## rhombohedral Ta₄Mo₃ intermetallic (No. 166)
EAM (force field) results
wavenumber of the lowest-lying optical phonon at the Brillouin zone centre (negative if imaginary): 99.81 cm⁻¹

## tetragonal Ni₂YLa₂B₂N₃ (No. 139)
MACE-MPA-0 (machine-learned potential) results
wavenumber of the lowest-lying optical phonon at the Brillouin zone centre (negative if imaginary): -86.76 cm⁻¹

## cubic ScPdAuZn intermetallic (No. 216)
DFT (PBEsol) results
wavenumber of the lowest-lying optical phonon at the Brillouin zone centre (negative if imaginary): 86.82 cm⁻¹

## Ni3AuSb8 (R-3)
DFT (PBEsol) results
wavenumber of the lowest-lying optical phonon at the Brillouin zone centre (negative if imaginary): 61.67 cm⁻¹

## Au8Cu (I4/mmm)
DFT (PBEsol) results
wavenumber of the lowest-lying optical phonon at the Brillouin zone centre (negative if imaginary): 58.55 cm⁻¹

## RhPtNi2 (P4mm)
DFT (PBEsol) results
wavenumber of the lowest-lying optical phonon at the Brillouin zone centre (negative if imaginary): 117.5 cm⁻¹

## tetragonal TaNbCrFe intermetallic (No. 99)
DFT (PBEsol) results
wavenumber of the lowest-lying optical phonon at the Brillouin zone centre (negative if imaginary): 100.5 cm⁻¹

## MgTiAuAg (F-43m)
EAM (force field) results
wavenumber of the lowest-lying optical phonon at the Brillouin zone centre (negative if imaginary): 102.4 cm⁻¹